{"formula": "gas-phase reaction SbCl2(NiPr2) → SbCl2 + NiPr2", "xc": "PBE0-D3(BJ)", "remark": "not checked against measurements", "bond dissociation enthalpy at 298 K [kJ/mol]": 223.9, "reaction entropy at 298 K and 1 bar [J/(mol K)]": 198}
{"formula": "non-crystalline In-Zn oxide of metal composition In:Zn = 1:1", "case": "Zn atom (bonded to 4 O; 2.46 Å from the defect) at interstitial H (charge +1; as a hydroxyl; nearest metals Zn at 2.5 Å, In at 2.6 Å, In at 2.6 Å, Zn at 2.6 Å and Zn at 2.9 Å)", "xc": "LAK on r2SCAN geometries", "remark": "such values missed their lab check; a learned potential made the glass; includes a lasting rearrangement of the glass", "quadrupole coupling C_Q of ⁶⁷Zn [MHz]": -22.0}
{"formula": "clean amorphous InGaZnO4", "case": "C atom (in C2H5S; bonded to 3 H and C) of reacted EtSH (split into C2H5S (on Zn) and H (on O)), coverage 0.86 per nm²", "xc": "r2SCAN on r2SCAN+rVV10 geometries", "remark": "one small patch, and a learned potential made the glass; other products may be lower", "Bader charge of C (ground state) [e]": 0.03, "Bader charge of C (with the core hole, counting its charge) [e]": -1.10, "adsorbate's gain of Bader electrons with the core hole (which overstates the charge transfer)": 0.16}
{"formula": "solution-phase equilibrium C4H4O6²⁻ + [Mg(H2O)6]²⁺ ⇌ [Mg(C4H4O6)(H2O)5]⁰ + H2O (solvent: water)", "case": "ligand, in any protonation state: L-tartrate", "xc": "PBE0-D3(BJ)/SMD//B3LYP-D4 with no outer waters", "remark": "the same calculation in ωB97M-V/SMD missed its lab check; the method's mean absolute error on like measurements is 8.8 log units", "log10 of the binding constant at 25 °C": 7.6}
{"formula": "an extra Mo atom in amorphous Al2O3", "case": "charge +3, mean over cells", "xc": "DFT (r2SCAN)", "remark": "a learned potential made the glass", "Bader charge of Mo (at the transition state of migration) [e]": 1.82, "net spin moment (at the transition state of migration) [μB]": 3, "distance from Mo to its nearest atom (at the transition state of migration) [Å]": 1.96, "strain energy of the glass (at the transition state of migration) [eV]": 6.80}
{"formula": "one NH3 molecule on free-standing graphene with a six-atom hole (one ring)", "case": "dissociated and chemisorbed", "xc": "rev-vdW-DF2 on r2SCAN+rVV10 geometries", "remark": "one such state, which may not be the lowest", "size of the largest atomic moment that opposes the main one (in its PAW sphere) [μB]": 0.50, "size of the largest atomic moment (in its PAW sphere) [μB]": 0.51}
{"formula": "SnS-type GeS monolayer", "case": "at -2% strain along the armchair axis with the other axis held, uniform polarization reversal at fixed lattice", "xc": "DFT (r2SCAN)", "remark": "not checked against measurements", "switching barrier [meV per 4-atom cell]": 603.77}
{"formula": "clean (110) facet of W", "case": "reaction Mo(cht)(CO)3 → Mo(cht)(CO)2* + CO* (Mo(cht)(CO)3 = tricarbonyl(cycloheptatriene)molybdenum) at a full inhibitor layer of acetylacetone (enol) (bound by Hacac → C5H7O2* + ½ H2; 2.7 per nm²), 1.48 nm² cell", "xc": "r2SCAN+rVV10", "remark": "not checked against measurements; from a constrained structure, not a true saddle; other bonds change too; the top may be a constrained point on the way into the layer", "transition-state energy (relative to the separated reactants) [eV]": 1.32, "shift of the transition-state energy by the inhibitor (inhibited less uninhibited surface, each at its best site) [eV]": 7.39}
{"formula": "uncovered (0001) face of ruthenium", "case": "surface Ru atom (bonded to 9 Ru, and to F of the adsorbate; level with the adsorbate-free surface's top heavy atom; one of 7 alike) beside the adsorbed product of the step WF6 → WF5* + F*, coverage 0.99 per nm²", "xc": "r2SCAN ΔSCF on r2SCAN+rVV10 geometries", "remark": "its lab check passed, but had no case like this; the product may have lower forms", "core-level Ru 3d5/2 binding energy (from the Fermi level, calibrated to one measured line) [eV]": 279.76, "core-level Ru 3d5/2 binding-energy shift (relative to the substrate's own line) [eV]": -0.24, "initial-state part of the Ru 3d5/2 shift (relative to the substrate's own line) [eV]": -0.17, "final-state (screening) part of the Ru 3d5/2 shift (relative to the substrate's own line) [eV]": -0.07}
{"formula": "diamond cubic Si", "sg": "Fd-3m", "case": "technetium at an interstitial site, net spin 0 μB at charge +1 and 1 μB at charge 0", "xc": "hybrid DFT (HSE06)", "remark": "such energies were too low in their lab check", "vertical emission energy if radiative (electron capture at charge +1) [eV]": 0.51, "vertical photoionization energy (electron release from charge 0) [eV]": 0.54, "vertical emission energy if radiative (hole capture at charge 0) [eV]": 0.60, "vertical photoionization energy (hole release from charge +1) [eV]": 0.63}
{"formula": "gas-phase dissociation Ru(allyl)(CO) → Ru(allyl) + CO", "xc": "ωB97M-V//ωB97X-D3(BJ)", "remark": "not checked against measurements", "bond dissociation energy at 0 K [eV]": 1.97}
{"formula": "bare TiN(100)", "case": "surface N atom (bonded to 5 Ti, and to Hf of the adsorbate; 0.3 Å above the adsorbate-free surface's top heavy atom) beside intact adsorbed HfCp(NMe2)3, coverage 0.86 per nm²", "xc": "r2SCAN ΔSCF on r2SCAN+rVV10 geometries", "remark": "its lab check passed, but had no case like this", "core-level N 1s binding energy (from the Fermi level, calibrated to one measured line) [eV]": 397.34, "core-level N 1s binding-energy shift (relative to the substrate's own line) [eV]": 0.12, "initial-state part of the N 1s shift (relative to the substrate's own line) [eV]": 0.19, "final-state (screening) part of the N 1s shift (relative to the substrate's own line) [eV]": -0.07}
{"formula": "native oxide of molybdenum, modeled as amorphous MoO3 with 4.1 OH per nm²", "case": "reaction HfCp2Me2 → Hf(C5H5)2Me* + Me* (HfCp2Me2 = bis(cyclopentadienyl)dimethylhafnium), 1.46 nm² cell, gas at 10 Pa", "xc": "transition-state theory on optB88-vdW//r2SCAN+rVV10", "remark": "r2SCAN+rVV10 missed its lab check on sticking probabilities; an upper limit; from a constrained structure, not a true saddle; one patch of a glass that a learned potential made; with estimated vibrations", "log10 of the net rate per site in s⁻¹, ignoring competing reactions (150 °C)": -1.7, "log10 of the net rate per site in s⁻¹, ignoring competing reactions (250 °C)": -1.8, "log10 of the net rate per site in s⁻¹, ignoring competing reactions (350 °C)": -1.8, "log10 of the net rate per site in s⁻¹, ignoring competing reactions (450 °C)": -1.9}
{"formula": "transition state of the gas-phase insertion Si(CH3)3(N(CH3)2) + SiF2 → CH3N(CH3)Si(CH3)2SiF2CH3", "case": "singlet path", "xc": "ωB97X-D3(BJ)", "Si-C distance (breaking bond) [Å]": 2.28, "Si-C Mayer bond order (breaking bond)": 0.46, "Si-Si distance (forming bond) [Å]": 2.41, "Si-Si Mayer bond order (forming bond)": 0.80, "Si-C distance (forming bond) [Å]": 2.10, "Si-C Mayer bond order (forming bond)": 0.68}
{"formula": "α-cristobalite SiO2(101) with 4.9 single Si-OH groups per nm²", "case": "reaction O-HfCl2(OH)* + H2O → O-HfCl(OH)2* + HCl (co-reactant's ligand exchange; following O-H* + HfCl4 → O-HfCl3* + HCl and then O-HfCl3* + H2O → O-HfCl2(OH)* + HCl; the grafted Hf is bonded to one O and one OH of the surface), 1.63 nm² cell", "xc": "r2SCAN+rVV10", "remark": "not checked against measurements", "adsorption energy before reaction (negative if bound) [eV]": -0.92, "reaction energy (from the separated reactants to the separated products) [eV]": 0.31, "reaction energy (from the separated reactants to the adsorbed products, before desorption) [eV]": -0.05, "desorption energy of the gaseous product [eV]": 0.36}
{"formula": "AlB2-type VB2", "sg": "P6/mmm", "xc": "RPBE", "remark": "not checked against measurements", "squared Drude plasma energy (along a) [eV²]": 31.5, "squared Drude plasma energy (along c) [eV²]": 42.1}